Task: estimate the HSE06 on r2SCAN geometries result for an O atom (bonded to 1 In and 2 Ga; 3.72 Å from the defect) at an O vacancy (charge 0; the missing O was bonded to 1 In, 2 Ga and 1 Zn; nearest metals In at 1.6 Å, Zn at 2.0 Å, Ga at 2.3 Å, Ga at 2.5 Å and Ga at 2.8 Å) in a-InGaZnO4 (remark: such values missed their lab check; a learned potential made the glass).
Answer: nuclear quadrupole coupling constant C_Q of ¹⁷O 6.20 MHz